{"compound": "(110) orthorhombic ZrSi2 surface", "space_group": "Cmcm, orthorhombic", "system": "d_slab = 3.6 Å", "method": "PBEsol", "average nearest-neighbour interatomic distance [Å]": 2.455, "extent of the slab's atomic coordinates along the surface normal [Å]": 2.379, "smallest interatomic separation [Å]": 2.358}
{"compound": "(0001) 4H-Ag surface", "system": "d_slab = 16.4 Å", "method": "PBEsol", "average nearest-neighbour interatomic distance [Å]": 2.855, "extent of the slab's atomic coordinates along the surface normal [Å]": 13.97, "smallest interatomic separation [Å]": 2.852}
{"compound": "ZnTe", "space_group": "F-43m", "system": "(110) surface, 6.4 Å film", "method": "PBEsol", "average nearest-neighbour interatomic distance [Å]": 2.589, "extent of the slab's atomic coordinates along the surface normal [Å]": 4.656, "smallest interatomic separation [Å]": 2.576}
{"compound": "Cd2AsCl", "space_group": "P3m1", "system": "(11-20) surface, 4.5 Å film", "method": "PBE", "average nearest-neighbour interatomic distance [Å]": 2.563, "extent of the slab's atomic coordinates along the surface normal [Å]": 3.361, "smallest interatomic separation [Å]": 2.534}
{"compound": "PdSn4", "space_group": "Ccce", "system": "(001) surface, 6.4 Å film", "method": "PBEsol", "average nearest-neighbour interatomic distance [Å]": 2.638, "extent of the slab's atomic coordinates along the surface normal [Å]": 4.925, "smallest interatomic separation [Å]": 2.614}
{"compound": "(11-20) rhombohedral AuAg surface", "space_group": "R-3m, rhombohedral", "system": "d_slab = 5.8 Å", "method": "PBE", "average nearest-neighbour interatomic distance [Å]": 2.818, "extent of the slab's atomic coordinates along the surface normal [Å]": 4.292, "smallest interatomic separation [Å]": 2.786}
{"compound": "monteponite (CdO)", "system": "(110) slab, d_slab = 10.1 Å", "method": "PBE", "average nearest-neighbour interatomic distance [Å]": 2.298, "extent of the slab's atomic coordinates along the surface normal [Å]": 8.234, "smallest interatomic separation [Å]": 2.266}
{"compound": "(110) rocksalt HfC surface", "space_group": "Fm-3m, cubic", "system": "d_slab = 19.4 Å", "method": "LDA", "average nearest-neighbour interatomic distance [Å]": 2.246, "extent of the slab's atomic coordinates along the surface normal [Å]": 17.68, "smallest interatomic separation [Å]": 2.152}